First-principles data

crystal; case; functional; remark; result
reaction Ta((CH3)3CN)(N(CH3)2)3(NH2)* + H* → Ta((CH3)3CN)(N(CH3)2)2(NH2)* + HN(CH3)2* on N-terminated ε-TaN(10-11); -; harmonic transition-state theory on r²SCAN+rVV10//rev-vdW-DF2; "the same calculation in rev-vdW-DF2 missed its lab check on barriers; only an estimate, as no saddle converged; further bonds break past the saddle"; "log10 of the forward rate constant in s⁻¹ (200 °C, per site at unit coverages) -8.7; log10 of the forward rate constant in s⁻¹ (300 °C, per site at unit coverages) -4.9; log10 of the forward rate constant in s⁻¹ (400 °C, per site at unit coverages) -2.2; log10 of the backward rate constant in s⁻¹ (300 °C, per site at unit coverages) -13.5"
the reaction HCOOH* → HCO* + OH* on Ir(211) precovered with 9.1 CO per nm²; 1.09 nm² cell; harmonic transition-state theory on RPBE//rev-vdW-DF2; the reactant is unbound in this method, so this means little; "log10 of the forward rate constant in s⁻¹ (200 °C) -2.4; log10 of the forward rate constant in s⁻¹ (300 °C) 0.3; log10 of the forward rate constant in s⁻¹ (400 °C) 2.2"